Crystal	Case	Theory	Remark	Lower bound of log10 of the TiN(100)-to-Si₃N₄ uptake-rate ratio at 150 °C	Upper bound of the log10 uptake-rate ratio of TiN(100) to Si₃N₄ at 150 °C
TiN(100) (bare) vs. a-Si₃N₄ (NH₂: 4.3 nm⁻², NH: 4.3 nm⁻²)	initial uptake of bis(cyclopentadienyl)ruthenium after the inhibitor aniline (100 Pa; a layer with a one-molecule gap in each cell wherever it stays), precursor pressure at the surface 10 Pa	transition-state theory on r²SCAN+rVV10 (no better than guessing on published processes)	this method missed its lab check on sticking probabilities; first steps on ideal surfaces, not a film's selectivity; one patch of a glass that a learned potential made; the limits are for a further step that takes 1 s or no time; the slab has a lower form; this approach missed its lab check on selectivity; uptake on TiN(100) is rough	23.3	25.2